DFT results

Within r2SCAN meta-GGA, MgTaN2 [#166] is found to have a shear modulus of 165 GPa and a Young's modulus of 402 GPa.
Be31CoO32 [#42] was studied in r2SCAN meta-GGA (remark: the magnetic order is undecided), where its net moment equals 0.05 μB/atom.
AgNpO4 [#14] was studied in r2SCAN meta-GGA, where its elongation of the equilibrium shape equals 1.03, its flatness of the equilibrium shape equals 1.29, its share of the equilibrium shape on its main form of face equals 40 %, its mean surface energy of the equilibrium shape equals 0.486 J/m², its formation energy of a 5 nm particle equals -1.952 eV per atom and its sphericity of the equilibrium shape equals 0.90.
Within HSE06 hybrid DFT, MnSi31B16P16 [#5] is found to have a calculated band gap of 0.53 eV.